MACE-MPA-0 (machine-learned potential) run on rhombohedral CoNiGe4 (R-3m) finished: shear modulus (Hill average) = 40.85 GPa, Young's modulus (Hill average) = 110.4 GPa, elastic constant C11 = 175.2 GPa, elastic constant C12 = 96.80 GPa, elastic constant C13 = 98.17 GPa, elastic constant C33 = 179.4 GPa
SevenNet-l3i5+D3(BJ) (machine-learned potential) run on trigonal Zr2SSe3 (P3m1) finished: shear modulus (Hill average) = 21.93 GPa, Young's modulus (Hill average) = 55.73 GPa, elastic constant C11 = 101.3 GPa, elastic constant C12 = 30.67 GPa, elastic constant C13 = 18.23 GPa, elastic constant C33 = 51.31 GPa
EAM (force field) run on cubic Ta2WCo (Fm-3m) finished: shear modulus (Hill average) = 53.67 GPa, Young's modulus (Hill average) = 145.5 GPa, elastic constant C11 = 200.2 GPa, elastic constant C12 = 152.6 GPa, elastic constant C44 = 91.57 GPa, highest zone-centre vibration of the computed cell = 192.9 cm⁻¹
PET-OMAD-S (machine-learned potential) run on Pt2BiSn (P-6m2) finished: shear modulus (Hill average) = 37.38 GPa, Young's modulus (Hill average) = 101.7 GPa, elastic constant C11 = 159.8 GPa, elastic constant C12 = 102.8 GPa, elastic constant C13 = 85.67 GPa, elastic constant C33 = 230.1 GPa
PET-OMat-S (machine-learned potential) run on tetragonal In4Ga2Sb3As3 (P-4m2), 1 + 1 superlattice finished: shear modulus (Hill average) = 22.92 GPa, Young's modulus (Hill average) = 58.66 GPa, Poisson's ratio (Hill average) = 0.280, Vickers hardness (empirical estimate) = 3.461 GPa, longitudinal speed of sound in a polycrystal = 3.752 km/s, transverse speed of sound in a polycrystal = 2.075 km/s
MACE-MPA-0 (machine-learned potential) run on orthorhombic HfFeNi (Imma), 1 + 1 superlattice finished: shear modulus (Hill average) = 69.70 GPa, Young's modulus (Hill average) = 183.2 GPa, highest zone-centre vibration of the computed cell = 322.9 cm⁻¹, Poisson's ratio (Hill average) = 0.314, longitudinal speed of sound in a polycrystal = 4.724 km/s, transverse speed of sound in a polycrystal = 2.460 km/s
PET-OMAD-S (machine-learned potential) run on monoclinic Pb2Cd2Se2TeS (Pm), 1 + 1 superlattice finished: shear modulus (Hill average) = 14.51 GPa, Young's modulus (Hill average) = 39.40 GPa, Poisson's ratio (Hill average) = 0.357, longitudinal speed of sound in a polycrystal = 2.924 km/s, transverse speed of sound in a polycrystal = 1.378 km/s, elastic Debye temperature = 155.9 K
PET-MAD-S 1.6 (machine-learned potential) run on tetragonal Li2NaSi (I4/mmm) finished: shear modulus (Hill average) = 22.55 GPa, Young's modulus (Hill average) = 54.45 GPa, highest zone-centre vibration of the computed cell = 366.1 cm⁻¹, Poisson's ratio (Hill average) = 0.207, longitudinal speed of sound in a polycrystal = 6.226 km/s, transverse speed of sound in a polycrystal = 3.783 km/s
PET-OMat-S (machine-learned potential) run on orthorhombic Ta2NbCrP4 (Pmm2), 1 + 1 superlattice finished: shear modulus (Hill average) = 105.6 GPa, Young's modulus (Hill average) = 266.2 GPa, Poisson's ratio (Hill average) = 0.260, longitudinal speed of sound in a polycrystal = 6.146 km/s, transverse speed of sound in a polycrystal = 3.501 km/s, elastic Debye temperature = 467.8 K
PET-OMat-S (machine-learned potential) run on monoclinic Al3Ga3As2Sb4 (Pc), 2 + 2 superlattice finished: shear modulus (Hill average) = 30.41 GPa, Young's modulus (Hill average) = 75.91 GPa
DFT-PBE run on tetragonal Ga2AsP (P-4m2), 3 + 3 superlattice finished: shear modulus (Hill average) = 45.77 GPa, Young's modulus (Hill average) = 112.4 GPa, Poisson's ratio (Hill average) = 0.228, Vickers hardness (empirical estimate) = 6.912 GPa, longitudinal speed of sound in a polycrystal = 5.323 km/s, transverse speed of sound in a polycrystal = 3.162 km/s
GFN1-xTB (tight binding) run on Pb3CdTe2Se2 (P21/m), 2 + 2 superlattice finished: shear modulus (Hill average) = 27.22 GPa, Young's modulus (Hill average) = 72.51 GPa, Poisson's ratio (Hill average) = 0.332, longitudinal speed of sound in a polycrystal = 3.542 km/s, transverse speed of sound in a polycrystal = 1.777 km/s, elastic Debye temperature = 196.3 K
Stillinger-Weber (force field) run on rhombohedral CdHgSTe (R3m) finished: shear modulus (Hill average) = 21.06 GPa, Young's modulus (Hill average) = 55.10 GPa, elastic constant C11 = 71.47 GPa, elastic constant C12 = 30.68 GPa, elastic constant C13 = 34.75 GPa, elastic constant C33 = 91.51 GPa
DFT (LDA) run on CuAu-I-type Ga2SbAs, 1 + 1 superlattice (remark: doubtful: the k-mesh, or the interpolation on it, may be too coarse) finished: shear modulus (Hill average) = 33.79 GPa, Young's modulus (Hill average) = 86.34 GPa, Poisson's ratio (Hill average) = 0.278, Vickers hardness (empirical estimate) = 5.103 GPa, longitudinal speed of sound in a polycrystal = 4.429 km/s, transverse speed of sound in a polycrystal = 2.458 km/s
MACE-MPA-0 (machine-learned potential) run on trigonal CdMnO2 (P3m1) (remark: not the ground state) finished: shear modulus (Hill average) = 16.42 GPa, Young's modulus (Hill average) = 46.38 GPa, elastic constant C11 = 117.7 GPa, elastic constant C12 = 79.02 GPa, elastic constant C13 = 76.02 GPa, elastic constant C33 = 99.86 GPa
MACE-MPA-0 (machine-learned potential) run on monoclinic MnFeCoNi2 (Pc), 2 + 2 superlattice finished: shear modulus (Hill average) = 85.62 GPa, Young's modulus (Hill average) = 216.8 GPa, Poisson's ratio (Hill average) = 0.266, longitudinal speed of sound in a polycrystal = 5.666 km/s, transverse speed of sound in a polycrystal = 3.199 km/s, elastic Debye temperature = 470.7 K